With DFT-r2SCAN, we obtain for Be (P6$_{3}$/mmc) a phonon-limited resistivity along the c axis at 300 K of 3.872 micro-ohm cm, a dimensionless electron–phonon coupling λ$_{el}$-ph of 0.171 and an electronic mean free path ℓ at 300 K of 66.71 nm. Measurements on it find a resistivity of 4.3 μΩ cm (hexagonal, single crystal, along c, 298 K) and an electron–phonon coupling constant of 0.24 (recommended thermodynamic lambda).
With DFT-PBEsol, we obtain for the zirconium tantalum carbide ZrTaC$_{2}$ (P4/mmm) ((1+1) SL) a phonon-limited resistivity along the c axis at 300 K of 14.02 micro-ohm cm, a dimensionless electron–phonon coupling λ$_{el}$-ph of 0.578 and an electronic mean free path ℓ at 300 K of 6.440 nm.